First-principles data

hybrid DFT (HSE06) gives Se-site S (site 2 of 3) in Na$_2$GeSe$_3$ (P2$_1$/c, no. 14) (1 of 12 replaced) a lattice constant a of 7.180 Å, a lattice parameter b of 16.28 Å, a cell length c of 6.082 Å, an avg. dopant–NN distance of 2.177 Å and an atomic volume change ΔΩ/Ω$_0$ of -0.788 %. DFT (r2SCAN) gives O-site N in Sr$_2$ZrMnO$_6$ (Fm$\bar{3}$m, no. 225) (1 of 24 replaced) (remark: not the ground state) a lattice constant a of 7.923 Å, a mean distance between the dopant and its 2 nearest neighbours of 1.960 Å and an atomic volume change ΔΩ/Ω$_0$ of 0.380 %.